Calculated properties

[HISS] InGaZnO4 [P2/m], P on O's site, with its cations ordered, on the O site with 2 Ga + 2 Zn neighbours at a mean 2.03 Å, net spin 0 μB at charge +1 and 1 μB at charge 0, in a metastable form at charge +1 (remark: one charge is never the lowest (negative U); one vibration describes it poorly; such values missed their lab check): Huang–Rhys factor in charge state +1, starting from the geometry of charge state 0 = 41, 1D effective phonon energy ħΩ, charge +1, +1/0 CCD = 36 meV, 1D effective phonon energy ħΩ, charge 0, +1/0 CCD = 23 meV, full width at half maximum of the emission band at 0 K for hole capture at charge 0 = 0.34 eV
[DFT (r2SCAN)] Si-I, Nb_Si, net magnetization 0 μB (q = +1), 1 μB (q = 0) (remark: one vibration describes it poorly; such values missed their lab check): Huang–Rhys factor in charge state +1, starting from the geometry of charge state 0 = 19, 1D effective phonon energy ħΩ, charge +1, +1/0 CCD = 16 meV, Huang–Rhys factor in charge state 0, starting from the geometry of charge state +1 = 21, 1D effective phonon energy ħΩ, charge 0, +1/0 CCD = 14 meV
[HISS] m-HfO2, Rh_Hf, overall spin moment 1 μB when the defect charge is -2, 0 μB when it is -3, metastable arrangement when it is -3 (remark: a lower electronic state was found; one vibration describes it poorly; such values missed their lab check): Huang–Rhys factor in charge state -2, starting from the geometry of charge state -3 = 97, 1D effective phonon energy ħΩ, charge -2, -2/-3 CCD = 21 meV, Huang–Rhys factor in charge state -3, starting from the geometry of charge state -2 = 58, 1D effective phonon energy ħΩ, charge -3, -2/-3 CCD = 26 meV
[HISS] α-Al2O3 [R-3c], Se_O, net spin 1 μB at charge +3 and 0 μB at charge +2, in a metastable form at charge +3 and +2 (remark: one charge is never the lowest (negative U); one vibration describes it poorly; such values missed their lab check): Huang–Rhys factor in charge state +3, starting from the geometry of charge state +2 = 74, 1D effective phonon energy ħΩ, charge +3, +3/+2 CCD = 26 meV, Huang–Rhys factor in charge state +2, starting from the geometry of charge state +3 = 81, 1D effective phonon energy ħΩ, charge +2, +3/+2 CCD = 26 meV, luminescence band width at 0 K for capture of an electron by the defect with charge +3 = 0.60 eV, full width at half maximum of the emission band at 0 K for hole capture at charge +2 = 0.51 eV
[hybrid DFT (HSE06)] beta-Si3N4, H_i–B_Si complex, overall spin moment 0 μB when the defect charge is 0, 1 μB when it is -1, metastable arrangement when it is 0 (remark: a lower electronic state was found; one charge is never the lowest (negative U); one vibration describes it poorly; such values missed their lab check): Huang–Rhys factor in charge state 0, starting from the geometry of charge state -1 = 16, 1D effective phonon energy ħΩ, charge 0, 0/-1 CCD = 318 meV, 1D effective phonon energy ħΩ, charge -1, 0/-1 CCD = 62 meV
[HISS] alpha-quartz SiO2 [P3221], Te_O, overall spin moment 2 μB when the defect charge is +2, 1 μB when it is +1, metastable arrangement when it is +2 (remark: one vibration describes it poorly; such values missed their lab check): Huang–Rhys factor in charge state +2, starting from the geometry of charge state +1 = 44, 1D effective phonon energy ħΩ, charge +2, +2/+1 CCD = 52 meV, Huang–Rhys factor in charge state +1, starting from the geometry of charge state +2 = 45, 1D effective phonon energy ħΩ, charge +1, +2/+1 CCD = 31 meV
[DD-r²SCAN] β-Ga2O3 [C2/m], Te_O, O site, CN = 3 (Ga), d_avg = 1.91 Å, M = 0 μB (q = +4), 1 μB (q = +3) (remark: the same atoms are lower as another defect; a lower electronic state was found; one charge is never the lowest (negative U); one vibration describes it poorly; an unsure charge correction; such values missed their lab check): Huang–Rhys factor in charge state +4, starting from the geometry of charge state +3 = 41, 1D effective phonon energy ħΩ, charge +4, +4/+3 CCD = 48 meV, 1D effective phonon energy ħΩ, charge +3, +4/+3 CCD = 34 meV
[DFT (r2SCAN)] wurtzite AlN [P63mc], H_i, overall spin moment 0 μB when the defect charge is +1, 1 μB when it is 0, metastable arrangement when it is +1 (remark: one charge is never the lowest (negative U); one vibration describes it poorly; from an extrapolated curve; such values missed their lab check): Huang–Rhys factor in charge state 0, starting from the geometry of charge state +1 = 38
[HISS] monoclinic ZrO2, Ru_Zr, net magnetization 0 μB (q = -2), 1 μB (q = -3) (remark: a lower electronic state was found; one charge is never the lowest (negative U); one vibration describes it poorly; from an extrapolated curve; such values missed their lab check): Huang–Rhys factor in charge state -3, starting from the geometry of charge state -2 = 84